- bare Mo(110), ordered monolayer of the alkyne C6H10 (R-C≡CH → RCC* + ½ H2, R = butyl), 4.77 molecules per nm², 1 per cell: rev-vdW-DF2 (remark: this kind of calculation missed its lab check; such changes were mostly too negative) work function shift ΔΦ on coating -0.90 eV
- unmodified copper (100), ordered monolayer of the alkyne C10H18 (R-C≡CH → RCC* + ½ H2, R = octyl), coverage 3.94 molecules nm⁻², 1 per surface cell: rev-vdW-DF2 (remark: this kind of calculation missed its lab check; such changes were mostly too negative) work function shift ΔΦ on coating -1.55 eV
- bare Au(111), ordered monolayer of the phosphonic acid C4H11O3P (R-PO(OH)2 → RPO3H* + ½ H2, R = butyl), 4.58 molecules per nm², 1 per cell: r2SCAN+rVV10 on rev-vdW-DF2 geometries (remark: this kind of calculation missed its lab check; such changes were mostly too negative; without the herringbone reconstruction) work function shift ΔΦ on coating -1.04 eV
- pristine (101) face of TiO2 in the anatase structure, ordered monolayer of the carboxylic acid C13H10O2 (R-COOH → RCOO* + H*, R = biphenyl-4-yl, H* on a surface anion), coverage 5.17 molecules nm⁻², 2 per surface cell: optB88-vdW on rev-vdW-DF2 geometries (remark: this kind of calculation missed its lab check; such changes were mostly too negative; protons moved, so the layer isn't quite the equation's product) vacuum level shift ΔE_vac on coating, excluding band bending -2.21 eV
- bare (-111)-oriented monoclinic HfO2 surface, ordered monolayer of the thiol C12H10S (R-SH → RS* + H*, R = biphenyl-4-yl, H* on a surface anion), coverage 2.29 molecules nm⁻², 1 per surface cell: BEEF-vdW on rev-vdW-DF2 geometries (remark: this kind of calculation missed its lab check; such changes were mostly too negative) vacuum level shift ΔE_vac on coating, excluding band bending -0.59 eV
- bare (111)-oriented Cu2O surface, ordered monolayer of the thiol C6HF5S (R-SH → RS* + H*, R = pentafluorophenyl, H* on a surface anion), coverage 2.15 molecules nm⁻², 2 per surface cell: rev-vdW-DF2 (remark: this kind of calculation missed its lab check; such changes were mostly too negative; a non-stoichiometric surface may be more stable; includes a rearrangement of the surface) vacuum level shift ΔE_vac on coating, excluding band bending -0.07 eV
- silanol-terminated (101) alpha-cristobalite SiO2 with 4.9 Q³ Si-OH sites per nm², ordered monolayer of the aminosilane C6H17NSi (O-H* + R-SiMe2(NMe2) → O-SiMe2R* + HNMe2, R = ethyl), coverage 2.45 molecules nm⁻², 2 per surface cell: rev-vdW-DF2 (remark: this kind of calculation missed its lab check; such changes were mostly too negative) vacuum level shift ΔE_vac on coating, excluding band bending -0.82 eV
- unmodified tungsten (110), ordered monolayer of the carboxylic acid C9H18O2 (R-COOH → RCOO* + ½ H2, R = octyl), coverage 4.04 molecules nm⁻², 2 per surface cell: BEEF-vdW on rev-vdW-DF2 geometries (remark: this kind of calculation missed its lab check; such changes were mostly too negative; a carboxylate has bent over, and binds through its carbon too) work function shift ΔΦ on coating -1.45 eV
- α-Al2O3 (surface orientation (0001), no adsorbates), ordered monolayer of the sulfonic acid C4H10O3S (R-SO3H → RSO3* + H*, R = butyl, H* on a surface anion), coverage 5.11 molecules nm⁻², 1 per surface cell: BEEF-vdW on rev-vdW-DF2 geometries (remark: this kind of calculation missed its lab check; such changes were mostly too negative) vacuum level shift ΔE_vac on coating, excluding band bending -1.96 eV
- bare monoclinic WO3(001), ordered monolayer of the amine C10H6F17N (R-NH2 → RNH2*, R = 1H,1H,2H,2H-perfluorodecyl), 3.69 molecules per nm², 2 per cell: BEEF-vdW on rev-vdW-DF2 geometries (remark: this kind of calculation missed its lab check; such changes were mostly too negative) vacuum level shift ΔE_vac on coating, excluding band bending -0.57 eV
- bare (100)-oriented TiN surface, ordered monolayer of the carboxylic acid C11H5F17O2 (R-COOH → RCOO* + ½ H2, R = 1H,1H,2H,2H-perfluorodecyl), coverage 2.8 molecules nm⁻², 1 per surface cell: rev-vdW-DF2 (remark: this kind of calculation missed its lab check; such changes were mostly too negative) work function shift ΔΦ on coating 0.86 eV
- 4H-SiC(0001), with one OH on each top Si atom, ordered monolayer of the silanetriol C18H40O3Si (O-H* + R-Si(OH)3 → O-Si(OH)2R* + H2O, R = octadecyl), coverage 4.88 molecules nm⁻², 2 per surface cell: optB88-vdW on rev-vdW-DF2 geometries (remark: this kind of calculation missed its lab check; on the hexagonally stacked one of this polytype's two terraces; such changes were mostly too negative; the silanes aren't cross-linked) vacuum level shift ΔE_vac on coating, excluding band bending 0.86 eV
- bare Ru(0001), ordered monolayer of the thiol C11H24S (R-SH → RS* + ½ H2, R = undecyl), 4.54 molecules per nm², 2 per cell: BEEF-vdW on rev-vdW-DF2 geometries (remark: this kind of calculation missed its lab check; such changes were mostly too negative) work function shift ΔΦ on coating -2.12 eV
- bare rutile SnO2(110), ordered monolayer of the phosphonic acid C18H39O3P (R-PO(OH)2 → RPO3H* + H*, R = octadecyl, H* on a surface anion), coverage 2.33 molecules nm⁻², 1 per surface cell: r2SCAN+rVV10 on rev-vdW-DF2 geometries (remark: this kind of calculation missed its lab check; sensitive to the slab's thickness; such changes were mostly too negative; protons moved, so the layer isn't quite the equation's product) vacuum level shift ΔE_vac on coating, excluding band bending -1.24 eV
- unmodified cobalt (0001), ordered monolayer of the sulfonic acid C4H10O3S (R-SO3H → RSO3* + ½ H2, R = butyl), coverage 4.76 molecules nm⁻², 1 per surface cell: rev-vdW-DF2 (remark: this kind of calculation missed its lab check; such changes were mostly too negative) work function shift ΔΦ on coating -0.80 eV